Calculated properties

Within transition-state theory on optB88-vdW//r2SCAN+rVV10, Mo(CO)6 adsorbed on α-cristobalite SiO2(101) with 4.9 Cl per nm² (1.63 nm² cell, gas at 10 Pa) (remark: not checked against measurements) is found to have a log10 of the equilibrium site occupancy (fraction of sites) by the intact molecule at 250 °C, neglecting reactions of -8.0.
Within transition-state theory on optB88-vdW//r2SCAN+rVV10, tetrakis(dimethylamido)hafnium adsorbed on a full inhibitor layer of hexafluoroacetylacetone (enol) (bound by Hhfac + NH2* → C5HO2F6* + NH3; 1.7 per nm²) on a-Si<sub>3</sub>N<sub>4</sub> slab terminated by NH<sub>2</sub> (4.3 nm⁻²) and NH (4.3 nm⁻²) (1.16 nm² supercell, gas pressure 10 Pa) (remark: not checked against measurements; one patch of a glass that a learned potential made; the slab has a lower form; with estimated vibrations) is found to have a log10 of the equilibrium site occupancy (fraction of sites) by the intact molecule at 250 °C, neglecting reactions of -6.6.
(cyclopentadienyl)tris(dimethylamido)hafnium adsorbed on a full inhibitor layer of benzaldehyde (bound by benzaldehyde → C7H5O* + ½ H2; 2.0 per nm²) on bare W(110) surface (1.48 nm² supercell, gas pressure 10 Pa) was studied in transition-state theory on rev-vdW-DF2//r2SCAN+rVV10 (remark: not checked against measurements; with estimated vibrations), where its log10 of the equilibrium site occupancy (fraction of sites) by the intact molecule at 250 °C, neglecting reactions equals -8.4.
(cyclopentadienyl)tris(dimethylamido)hafnium adsorbed on a full inhibitor layer of benzenethiol (bound by PhSH + OH* → C6H5S* + H2O; 4.2 per nm²), less one molecule per cell, on a-HfO<sub>2</sub> slab with 6.7 surface OH per nm² (1.19 nm² supercell, gas pressure 10 Pa) was studied in transition-state theory on r2SCAN+rVV10 (remark: not checked against measurements; one patch of a glass that a learned potential made; with estimated vibrations), where its log10 of the equilibrium site occupancy (fraction of sites) by the intact molecule at 250 °C, neglecting reactions equals -7.5.
(ethylcyclopentadienyl)(pyrrolyl)ruthenium adsorbed on bare Ru(0001) surface (1.01 nm² supercell, gas pressure 10 Pa) was studied in transition-state theory on optB88-vdW//r2SCAN+rVV10 (remark: not checked against measurements; crowded by its periodic images; the adsorbed molecule has a nearly broken bond), where its log10 of the equilibrium site occupancy (fraction of sites) by the intact molecule at 250 °C, neglecting reactions equals 0.0.
MoCl5 adsorbed on a full inhibitor layer of aniline (bound by aniline + OH* → C6H6N* + H2O; 4.5 per nm²) on a-Al<sub>2</sub>O<sub>3</sub> slab with 7.2 surface OH per nm² (1.11 nm² supercell, gas pressure 10 Pa) was studied in transition-state theory on r2SCAN+rVV10 (remark: not checked against measurements; one patch of a glass that a learned potential made; the slab has a lower form; with estimated vibrations), where its log10 of the equilibrium site occupancy (fraction of sites) by the intact molecule at 400 °C, neglecting reactions equals -8.7.